Simulation summary

formula & space group & system & method & remark & result \\
\hline
tetragonal ZrTa$_{2}$Nb$_{3}$(110) slab & P4/mmm & film 7.0 angstroms in thickness & DFT (PBEsol) & - & calculated band gap 0.00 eV \\
BaCuZn2 & R-3m & (11-20) surface, 8.5 Å film & r2SCAN meta-GGA & - & density of states within about 0.2 eV of the Fermi level 0.647 states/eV per atom \\
tetragonal IrCo(001) slab & I4$_{1}$/amd & film 3.7 angstroms in thickness & HSE06 hybrid DFT & doubtful & work function 4.86 eV \\
ScMnFe4 & F-43m & Al substituting for Fe, 1 in 16 & r2SCAN+rVV10 & - & density of states within about 0.4 eV of the Fermi level 0.916 states/eV per atom; spin polarisation near the Fermi level -55.62 %; net spin moment of the cell 47.79 μB; largest spin moment on one atom 3.802 μB \\
BaSnS3 & Pnma & (010) surface, 3.9 Å film & HSE06 hybrid DFT & - & calculated band gap 3.80 eV \\
Cd3HgSeS3 & Amm2 & - & r2SCAN meta-GGA & - & bulk modulus 58 GPa \\
orthorhombic V$_{2}$HfMoO$_{8}$(100) slab & Cmm2 & film 9.8 angstroms in thickness & v2-sregTM & - & density of states within about 0.2 eV of the Fermi level 0.207 states/eV per atom; spin polarisation near the Fermi level 78.19 %; largest spin moment on one atom 1.727 μB \\
Nb4SbSe8 & F-43m & (001) surface, 10.6 Å film & HSE06 hybrid DFT & - & calculated band gap 0.00 eV \\